First-principles data

amorphous InGaZnO₄ with a low mass density of 5.53 g cm⁻³, In atom (neighbours O at 2.05, 2.07, 2.18, 2.19 and 2.23 Å; nearest metal In at 3.14 Å; 2.35 Å from the defect) at an O vacancy (charge +2; the missing O was bonded to 3 In; nearest metals In at 2.3 Å, In at 2.4 Å, In at 3.0 Å, Ga at 3.5 Å and In at 3.6 Å) | HSE06 ΔSCF on r2SCAN geometries (remark: not checked against measurements; a learned potential made the glass; includes a lasting rearrangement of the glass; without the cell's charged background, about 0.2 eV higher per unit of positive charge) | core-level In 3d binding-energy shift (relative to its element's mean in the defect-free film): 0.14 eV